First-principles data

Calculations on FeSi (space group F-43m, no. 216) with AM05 yield a magnetization M of 0.47 Bohr magnetons per atom. In experiments on FeSi (phase not stated), the saturation moment per atom is 0.1 μB (5 K, disordered alloy, per Fe atom, magnetisation measurements).
Calculations on WHfN2 (space group P-6m2, no. 187) with SevenNet-0 (machine-learned potential) yield a lowest optical phonon frequency at Γ (imaginary shown as negative) of 77.99 cm^-1.
With SevenNet-0 (machine-learned potential), we obtain for Ni4In7Sb (space group R3m) a C44 of 21.89 GPa, a VRH Poisson's ratio of 0.381, a polycrystalline longitudinal elastic wave velocity v_l of 3.589 km/s, a polycrystalline shear wave velocity of 1.574 km/s and a Debye temperature (elastic) of 194.8 K.
Calculations on Zr2Lu2O7 pyrochlore with rSCAN (remark: doubtful: it includes the strain energy of another functional's geometry) yield an E_f of -3.78 eV atom⁻¹.
Calculations on face-centered cubic Al with LDA yield a density of states within about 0.2 eV of the Fermi energy of 0.378 states/eV per atom, a mean Fermi speed of 14.95 10⁵ m/s, a Hill-averaged shear modulus G_H of 35.92 GPa, a polycrystalline Young's modulus (Hill) of 94.36 GPa, a C11 of 125.7 GPa and a C12 of 63.61 GPa. In the lab, it shows a shear modulus of 25 GPa (approximate), a Young's modulus of 71 GPa (350 K), a C11 of 108.2 GPa (fcc, single crystal, 298 K) and a C12 of 60.41 GPa (single crystal, 298 K).
With TASK, we obtain for GaAlN2 (space group P3m1) a computed smallest valence-to-conduction band gap at the same k-point of 4.239 eV.
With PBE, we obtain for Sc2AlGaO6 (space group R3) (+3.6% biaxial strain in the (0001) plane) a unit-cell parameter a of 5.351 Å, a c of 13.32 Å, a crystal density of 4.263 g/cc, an average nearest-neighbour interatomic distance of 1.993 Å, a shortest O nearest-neighbour distance of 1.932 Å and a maximum first-shell bond length around oxygen of 2.218 Å.
With r2SCAN, we obtain for Al2BiLaO6 (space group P42/mcm, no. 132) (4 GPa) a m_h* (harmonic average over directions) of 0.894 m₀.
Calculations on Ti (space group P6/mmm, no. 191) (8 GPa) with PBEsol yield a lowest optical phonon frequency at Γ (imaginary shown as negative) of 142.0 cm^-1.
With CHGNet 0.3.0 (machine-learned potential), we obtain for ordered W0.5Mo0.5O3 (space group Amm2, no. 38) (biaxially strained by +2% in the (001) plane) (remark: without LO-TO splitting) a highest Γ-point phonon frequency of 852 cm^-1.
Calculations on Si2SbAsTe5 (space group P3m1, no. 156) (fixed Ge2SbAsTe5 cell) with PBE (remark: doubtful: the gap is so narrow that the bands may be crossed or inverted) yield a computed bandgap energy of 0.05 eV.
With PBEsol, we obtain for CsCl-type GaNi (biaxially strained by -1% in the (110) plane) (remark: without LO-TO splitting) a highest Γ-point phonon frequency of 233 cm^-1.